[r2SCAN+rVV10] Sr3P4 [Fdd2]: frequency-pressure slope of the highest phonon mode = 7.3 cm-1/GPa, mode Grüneisen parameter of the highest-frequency phonon = 0.86, minimum Grüneisen coefficient of vibrational modes with wavenumbers of at least 50 cm-1 = 0.4, modulus of volume elasticity = 48 GPa
[DFT (r2SCAN)] cubic LaH3: frequency-pressure slope of the highest phonon mode = 11.9 cm-1/GPa, mode Grüneisen parameter of the highest-frequency phonon = 1.00, minimum Grüneisen coefficient of vibrational modes with wavenumbers of at least 50 cm-1 = 1.0, modulus of volume elasticity = 81 GPa [experiment: bulk modulus = 90 GPa]
[DFT (r2SCAN)] Cu2SiS3 [Cmc21]: frequency-pressure slope of the highest phonon mode = 6.0 cm-1/GPa, mode Grüneisen parameter of the highest-frequency phonon = 0.96, minimum Grüneisen coefficient of vibrational modes with wavenumbers of at least 50 cm-1 = -0.1, modulus of volume elasticity = 88 GPa
[DFT (r2SCAN)] D03 Fe3Co [Fm-3m]: frequency-pressure slope of the highest phonon mode = 2.4 cm-1/GPa, mode Grüneisen parameter of the highest-frequency phonon = 1.54, minimum Grüneisen coefficient of vibrational modes with wavenumbers of at least 50 cm-1 = 1.54, modulus of volume elasticity = 199 GPa
[DFT (r2SCAN)] La5Ta2O12 [C2/m]: frequency-pressure slope of the highest phonon mode = 4.4 cm-1/GPa, mode Grüneisen parameter of the highest-frequency phonon = 0.86, minimum Grüneisen coefficient of vibrational modes with wavenumbers of at least 50 cm-1 = 0.3, modulus of volume elasticity = 142 GPa
[r2SCAN+rVV10] K6Na3AlSb4 [P63/mmc]: frequency-pressure slope of the highest phonon mode = 11.1 cm-1/GPa, mode Grüneisen parameter of the highest-frequency phonon = 0.66, minimum Grüneisen coefficient of vibrational modes with wavenumbers of at least 50 cm-1 = 0.5, modulus of volume elasticity = 20 GPa
[DFT (r2SCAN)] Tm2Cu2In [P4/mbm]: frequency-pressure slope of the highest phonon mode = 3.7 cm-1/GPa, mode Grüneisen parameter of the highest-frequency phonon = 1.65, minimum Grüneisen coefficient of vibrational modes with wavenumbers of at least 50 cm-1 = 0.9, modulus of volume elasticity = 83 GPa
[DFT (r2SCAN)] Ni3PdSi4 [P21/m]: frequency-pressure slope of the highest phonon mode = 3.5 cm-1/GPa, mode Grüneisen parameter of the highest-frequency phonon = 1.47, minimum Grüneisen coefficient of vibrational modes with wavenumbers of at least 50 cm-1 = 1.2, modulus of volume elasticity = 176 GPa
[DFT (r2SCAN)] CaTa4O11 [P6322]: frequency-pressure slope of the highest phonon mode = 4.8 cm-1/GPa, mode Grüneisen parameter of the highest-frequency phonon = 0.99, minimum Grüneisen coefficient of vibrational modes with wavenumbers of at least 50 cm-1 = -1.12, modulus of volume elasticity = 188 GPa
[DFT (r2SCAN)] PdAl2 [Fm-3m]: frequency-pressure slope of the highest phonon mode = 4.7 cm-1/GPa, mode Grüneisen parameter of the highest-frequency phonon = 2.02, minimum Grüneisen coefficient of vibrational modes with wavenumbers of at least 50 cm-1 = 2.02, modulus of volume elasticity = 120 GPa
[DFT (r2SCAN)] YGe [Pnma]: frequency-pressure slope of the highest phonon mode = 4.0 cm-1/GPa, mode Grüneisen parameter of the highest-frequency phonon = 1.64, minimum Grüneisen coefficient of vibrational modes with wavenumbers of at least 50 cm-1 = 0.9, modulus of volume elasticity = 85 GPa
[DFT (r2SCAN)] MnP-type PdGe [Pnma]: frequency-pressure slope of the highest phonon mode = 2.6 cm-1/GPa, mode Grüneisen parameter of the highest-frequency phonon = 1.52, minimum Grüneisen coefficient of vibrational modes with wavenumbers of at least 50 cm-1 = 1.2, modulus of volume elasticity = 137 GPa
[r2SCAN+U] SrCoO3 [R-3m]: frequency-pressure slope of the highest phonon mode = 7.5 cm-1/GPa, mode Grüneisen parameter of the highest-frequency phonon = 2.11, minimum Grüneisen coefficient of vibrational modes with wavenumbers of at least 50 cm-1 = 1.33, modulus of volume elasticity = 153 GPa
[DFT (r2SCAN)] Ti8AlC4 [I4/m]: frequency-pressure slope of the highest phonon mode = 5.4 cm-1/GPa, mode Grüneisen parameter of the highest-frequency phonon = 1.22, minimum Grüneisen coefficient of vibrational modes with wavenumbers of at least 50 cm-1 = -0.5, modulus of volume elasticity = 153 GPa
[DFT (r2SCAN)] fcc NbH2: frequency-pressure slope of the highest phonon mode = 8.1 cm-1/GPa, mode Grüneisen parameter of the highest-frequency phonon = 1.17, minimum Grüneisen coefficient of vibrational modes with wavenumbers of at least 50 cm-1 = 1.17, modulus of volume elasticity = 187 GPa
[DFT (r2SCAN)] cubic Laves phase LaRu2 (remark: In frozen waves, with the same functional and other k-points, the mode nearest to the one at 20i cm⁻¹ lies at 44i, so that frequency is doubtful): frequency-pressure slope of the highest phonon mode = 4.1 cm-1/GPa, mode Grüneisen parameter of the highest-frequency phonon = 2.51, minimum Grüneisen coefficient of vibrational modes with wavenumbers of at least 50 cm-1 = -2.3, modulus of volume elasticity = 139 GPa
[DFT (r2SCAN)] LiZnPO4 [Pna21]: frequency-pressure slope of the highest phonon mode = 5.8 cm-1/GPa, mode Grüneisen parameter of the highest-frequency phonon = 0.30, minimum Grüneisen coefficient of vibrational modes with wavenumbers of at least 50 cm-1 = -1.0, modulus of volume elasticity = 58 GPa
[DFT (r2SCAN)] LaNi2Al5 [Immm]: frequency-pressure slope of the highest phonon mode = 5.0 cm-1/GPa, mode Grüneisen parameter of the highest-frequency phonon = 1.13, minimum Grüneisen coefficient of vibrational modes with wavenumbers of at least 50 cm-1 = 0.77, modulus of volume elasticity = 101 GPa
[DFT (r2SCAN)] La3Ga5O12 [Ia-3d]: frequency-pressure slope of the highest phonon mode = 5.3 cm-1/GPa, mode Grüneisen parameter of the highest-frequency phonon = 1.23, minimum Grüneisen coefficient of vibrational modes with wavenumbers of at least 50 cm-1 = 0.4, modulus of volume elasticity = 161 GPa
[DFT (r2SCAN)] A15 V3Rh: frequency-pressure slope of the highest phonon mode = 2.5 cm-1/GPa, mode Grüneisen parameter of the highest-frequency phonon = 1.70, minimum Grüneisen coefficient of vibrational modes with wavenumbers of at least 50 cm-1 = 0.9, modulus of volume elasticity = 233 GPa
[r2SCAN+rVV10] Tl3AsS3 [R3m]: frequency-pressure slope of the highest phonon mode = 2.9 cm-1/GPa, mode Grüneisen parameter of the highest-frequency phonon = 0.21, minimum Grüneisen coefficient of vibrational modes with wavenumbers of at least 50 cm-1 = 0.16, modulus of volume elasticity = 26 GPa
[r2SCAN+rVV10] AgC6F5 [Cmcm]: frequency-pressure slope of the highest phonon mode = 7.9 cm-1/GPa, mode Grüneisen parameter of the highest-frequency phonon = 0.10, minimum Grüneisen coefficient of vibrational modes with wavenumbers of at least 50 cm-1 = -0.8, modulus of volume elasticity = 20 GPa
[r2SCAN+rVV10] AgVP2S6 [P2/c]: frequency-pressure slope of the highest phonon mode = 2.2 cm-1/GPa, mode Grüneisen parameter of the highest-frequency phonon = 0.09, minimum Grüneisen coefficient of vibrational modes with wavenumbers of at least 50 cm-1 = -0.08, modulus of volume elasticity = 26 GPa
[r2SCAN+rVV10] ZrSnS3 [Pnma]: frequency-pressure slope of the highest phonon mode = 5.6 cm-1/GPa, mode Grüneisen parameter of the highest-frequency phonon = 0.51, minimum Grüneisen coefficient of vibrational modes with wavenumbers of at least 50 cm-1 = -0.91, modulus of volume elasticity = 30 GPa
[r2SCAN+rVV10] Ta2Te3 [C2/m]: frequency-pressure slope of the highest phonon mode = 1.9 cm-1/GPa, mode Grüneisen parameter of the highest-frequency phonon = 0.30, minimum Grüneisen coefficient of vibrational modes with wavenumbers of at least 50 cm-1 = 0.2, modulus of volume elasticity = 35 GPa
[DFT (r2SCAN)] BaAg5 [P6/mmm]: frequency-pressure slope of the highest phonon mode = 5.9 cm-1/GPa, mode Grüneisen parameter of the highest-frequency phonon = 2.10, minimum Grüneisen coefficient of vibrational modes with wavenumbers of at least 50 cm-1 = 0.1, modulus of volume elasticity = 61 GPa
[DFT (r2SCAN)] Ag2CuSbS4 [I-42m]: frequency-pressure slope of the highest phonon mode = 6.9 cm-1/GPa, mode Grüneisen parameter of the highest-frequency phonon = 1.29, minimum Grüneisen coefficient of vibrational modes with wavenumbers of at least 50 cm-1 = -0.2, modulus of volume elasticity = 61 GPa
[DFT (r2SCAN)] wurtzite-stannite Cu2CdGeS4: frequency-pressure slope of the highest phonon mode = 7.0 cm-1/GPa, mode Grüneisen parameter of the highest-frequency phonon = 1.38, minimum Grüneisen coefficient of vibrational modes with wavenumbers of at least 50 cm-1 = -1.1, modulus of volume elasticity = 76 GPa
[DFT (r2SCAN)] PtGe2 [Pnnm]: frequency-pressure slope of the highest phonon mode = 4.0 cm-1/GPa, mode Grüneisen parameter of the highest-frequency phonon = 1.90, minimum Grüneisen coefficient of vibrational modes with wavenumbers of at least 50 cm-1 = -0.1, modulus of volume elasticity = 118 GPa
[DFT (r2SCAN)] wadsleyite (Mg2SiO4): frequency-pressure slope of the highest phonon mode = 4.8 cm-1/GPa, mode Grüneisen parameter of the highest-frequency phonon = 0.87, minimum Grüneisen coefficient of vibrational modes with wavenumbers of at least 50 cm-1 = 0.3, modulus of volume elasticity = 171 GPa [experiment: bulk modulus = 174 GPa (β-spinel, 300 K)]
[DFT (r2SCAN)] Ba3Al5 [P63/mmc]: frequency-pressure slope of the highest phonon mode = 9.7 cm-1/GPa, mode Grüneisen parameter of the highest-frequency phonon = 1.11, minimum Grüneisen coefficient of vibrational modes with wavenumbers of at least 50 cm-1 = 0.75, modulus of volume elasticity = 35 GPa
[r2SCAN+rVV10] CuAu-ordered Ga2SbAs [P-4m2]: frequency-pressure slope of the highest phonon mode = 4.6 cm-1/GPa, mode Grüneisen parameter of the highest-frequency phonon = 1.17, minimum Grüneisen coefficient of vibrational modes with wavenumbers of at least 50 cm-1 = -1.5, modulus of volume elasticity = 64 GPa